Computed values

We ran r2SCAN+U on Ba7BiCu4Ir4O24 (P-4) and found that its formation energy is -1.78 eV/atom.
When Ba6P2S3 (P-3m1) is calculated with r2SCAN+rVV10, the net spin moment is 0.00 μB/atom.
We ran DFT (r2SCAN) on the (111) surface of BaSrAlTaO6 (P4/nmm) and found that its γ_surf is 1.37 J/m2.
We ran r2SCAN+rVV10, against HSE06's band edges on H in an interstitial position in C9GeSi8 (P6_3cm) and found that its deepest defect level measured from the nearest band edge is 1.20 eV, its defect donor level below the conduction band edge is 1.20 eV and its acceptor level above the VBM is 1.74 eV.
We ran GIPAW in r2SCAN-L, on the structure from r2SCAN on Ga2O5Si (Pnnm) (element: Ga) and found that its mean ⁷¹Ga isotropic chemical shift δ_iso is 74 ppm and its largest span (σ33 − σ11) of the ⁷¹Ga chemical shielding tensor is 187 ppm.
When Tl4TiSiO10 (P21/m) is calculated with HSEsol, the theoretical energy band gap is 1.69 eV.
When Ca3GeSe3S (R3m) is calculated with r2SCAN+rVV10, the theoretical density is 3.87 g/cm3, the decomposition energy (negative if stable) is 26 meV atom⁻¹ and the E_coh per atom is 4.56 eV/atom.
We ran r2SCAN+rVV10 on Be2MgTe5Zn2 (C2) and found that its formation energy is -0.58 eV/atom.
When B8Cd2Zr5 (P-3m1) is calculated with DFT (r2SCAN), the incompressibility is 163 GPa.
When CSi3Ti5 (P6_3/mcm) is calculated with DFT (r2SCAN), the theoretical density is 4.50 g/cm3, the decomposition energy (negative if stable) is -9 meV atom⁻¹, the E_coh per atom is 5.88 eV/atom and the DOS at EF is 0.57 per eV per atom.
We ran hybrid DFT (HSE06) on Zn2Ga2O5 (R3m) and found that its theoretical smallest valence-to-conduction band separation at the same k-point is 2.98 eV and its theoretical band gap in the presence of spin-orbit coupling is 2.97 eV.
We ran DFT (r2SCAN) on Ga2IrNi6Zn3(0001) (P-3m1) and found that its γ_surf is 1.02 J/m2.
Experiment gives AlP (F-43m) a formation enthalpy of -39.8 kcal/mol (298 K). When AlP (P4_2/mnm) is calculated with r2SCAN+rVV10, the formation energy is -0.65 eV/atom.
When the (191) surface of Pt8Al (Cmmm) is calculated with DFT (r2SCAN), the molecular H2O adsorption energy (DFT, r2SCAN) is -0.76 eV.
We ran DFT (r2SCAN) on the (001) surface of AuGe6P6 (C2/m) and found that its γ_surf is 0.16 J/m2.
When Cd3ClHS3 (C2/c) is calculated with hybrid DFT (HSE06), the theoretical energy band gap is 2.77 eV.
We ran r2SCAN+rVV10 on Ga2Te3 (Cc) and found that its theoretical smallest valence-to-conduction band separation at the same k-point is 1.10 eV.
When C2N6Si2Zr5(10-14) (R-3m) is calculated with DFT (r2SCAN), the vacuum work function is 3.32 eV.
We ran DFT (PBEsol) on C8Hf9O2(0001) (R-3m) and found that its vacuum work function is 5.31 eV.
When TcSn15Ge8Si7Te (P1) is calculated with DFT (r2SCAN), the mean atomic volume is 28.2 A^3/atom.
We ran DFT (r2SCAN) on Mn2N5W3 (P-6m2) and found that its net spin moment is 0.00 μB/atom.
We ran DFT (r2SCAN) on CIn2Mo2 (P6_3/mmc) and found that its incompressibility is 145 GPa.
We ran DFT (r2SCAN) on LaNi2P2(101) (I4/mmm) (spin polarisation off) and found that its γ_surf is 1.15 J/m2.
We ran RPBE on CoZn (P4/mmm) (remark: on (101)) and found that its potential of zero charge (RPBE) is -0.21 V and its RPBE electric double-layer capacitance is 16.5 μF/cm².